Simulation summary

Crystal, System, Theory, Remark, Result
amorphous In-Ga-Zn-O (In:Ga:Zn = 1:2:1), "O atom (bonded to 1 In, 1 Ga and 1 Zn; 3.53 Å from the defect) at an O vacancy holding two H (charge +2; as one H on metal and a hydroxyl; the missing O was bonded to 1 In, 2 Ga and 1 Zn; nearest metals Zn at 1.8 Å, In at 2.0 Å, Ga at 2.4 Å, Ga at 2.8 Å and Ga at 3.2 Å)", LAK on r2SCAN geometries, such values missed their lab check; a learned potential made the glass; includes a lasting rearrangement of the glass, ¹⁷O NMR quadrupolar coupling parameter C_Q 5.47 MHz
amorphous InGaZnO4 (cooled at 270 K/ps), "O atom (bonded to 1 In, 1 Ga and 2 Zn at 1.86 to 2.29 Å), defect-free, quenched sample 6", r2SCAN, such values missed their lab check; a learned potential made the glass, ¹⁷O NMR quadrupolar coupling parameter C_Q -3.21 MHz; η (EFG) 0.13